* In2Ga2P3As (R3m), -1.5% [0001] uniaxial strain: rSCAN harmonic average of the effective mass of holes over crystal directions 0.185 mₑ
* Al2AsSb (P-4m2), keeping the Ga2AsSb lattice: MACE-MPA-0 (machine-learned potential) Voigt–Reuss–Hill shear modulus 28.18 GPa, modulus of elasticity (Hill average) 72.32 GPa, elastic tensor component C11 96.64 GPa, elastic tensor component C12 23.70 GPa, elastic tensor component C13 43.59 GPa, elastic tensor component C33 85.40 GPa
* Ta4WTiC6 (P3m1): DFT-PBE lattice parameter a 3.139 Å, lattice parameter c 15.36 Å, crystal density 13.03 g/cm3, mean NN distance 2.211 Å
* Ag5CdSn2 (Pmm2), +1% uniaxial strain along [100]: DFT-PBEsol longest Cd–neighbour distance in the first coordination sphere 3.128 Å, mean lateral strain ε_lat -0.440 %
* NaBa3Ru2O9 (P63/mmc): DFT (r2SCAN) (remark: not the ground state; doubtful: it includes the strain energy of another functional's geometry) ΔHf -2.11 eV per atom
* Fe7Pt8Ni (Cmmm), 16 GPa: DFT-PBEsol lattice parameter a 10.54 Å, lattice parameter b 14.48 Å, lattice parameter c 2.635 Å, crystal density 16.60 g/cm3, mean NN distance 2.594 Å, minimum first-shell distance around Pt 2.591 Å
* thiogallate-type cadmium thioaluminate, under biaxial strain of -1.2% in the (110) plane: DFT-PBEsol computed band gap 2.84 eV; vs expt.: unstrained CdAl2S4 (tetragonal, I-4): band gap 4.2 eV (approximate)
* B3 zinc oxide: DFT (LDA) ΔHf -1.64 eV per atom; vs expt.: ZnO (zincite, P63mc): formation enthalpy -348.28 kJ/mol (298 K)